DFT results

Calculations on Mn$_2$Sn (space group P6$_3$/mmc) with r²SCAN yield a bulk modulus of 69 GPa. Calculations on Y₆IrI₁₀ (space group P1̄) with HSE yield a calculated band gap E$_g$ of 0.55 eV.